Q: What does PBEsol on r2SCAN geometries give for a recoil event initiated on the phosphorus sublattice of gallium(III) phosphide (GaP) [F-43m] (PKA coordinated by 4 Ga, 144-atom supercell, 0 K, recoil direction [-0.2 -1 -0.57], 29° from the direction to a bonded neighbor, impact parameter 1.1 Å with the Ga atom 2.1 Å ahead, single trajectory, PKA energy 20.6 eV) (remark: not checked against measurements; may be off, as a trajectory didn't conserve energy well)?
A: The potential energy over the perfect crystal's (at the trajectory's highest frame) is 15.01 eV.

Task: estimate the r2SCAN molecular dynamics result for a recoil event initiated on the oxygen sublattice of IGZO (InGaZnO4) (layered Ga/Zn-ordered structure (b < a < c), PKA bonded to 3 In and 1 Zn, 182-atom supercell at 0 K, recoil about 3° off [-100], 30° from aiming at a bonded neighbour, passing 1.1 Å from the In atom 1.9 Å ahead, one trajectory after a 17.2 eV recoil) (remark: may be off, as a trajectory didn't conserve energy well; may depend on the k-points and the cell's size).
Answer: potential energy over the perfect crystal's (at 28.41 fs) 9.02 eV, potential energy over the perfect crystal's (at 42.45 fs) 10.48 eV and potential energy over the perfect crystal's (at 62.72 fs) 12.84 eV

Q: What does RPBE on r2SCAN geometries give for a recoiling B atom in BN [F-43m] (bonded to 4 N, 184-atom cell at 0 K, kicked about 3° off [111], 3° from pointing at a bonded neighbour, on a line that passes 0.1 Å from the N atom 1.6 Å ahead, one trajectory after a recoil of 39.1 eV) (remark: not checked against measurements)?
A: The potential energy over the perfect crystal's (at the trajectory's highest frame) is 28.90 eV.

Task: estimate the r2SCAN molecular dynamics result for a recoil event initiated on the silicon sublattice of disilicon dinitride oxide (Si2N2O) (sinoite-type, a > b > c, 3 N + 1 O coordinated site, 200 atoms, T = 0 K, PKA direction [0.4 -1 0.14], 32° off the closest bond, passing 0.5 Å from the Si atom 3.0 Å ahead, one run with a 56.3 eV recoil).
Answer: potential energy over the perfect crystal's (at 36.96 fs) 36.94 eV, potential energy over the perfect crystal's (at 55.3 fs) 43.69 eV, potential energy over the perfect crystal's (at 83.28 fs) 40.25 eV, potential energy over the perfect crystal's (at 123.46 fs) 34.02 eV, potential energy over the perfect crystal's (at 184.81 fs) 28.47 eV and potential energy over the perfect crystal's (at 275.46 fs) 21.89 eV